Simulation summary

PbSiGe$_2$ (P2) by PBEsol -> electronic density of states near the Fermi level (within about 0.2 eV) 0.438 states/eV per atom, Fermi velocity averaged over the Fermi surface 9.566 10⁵ m/s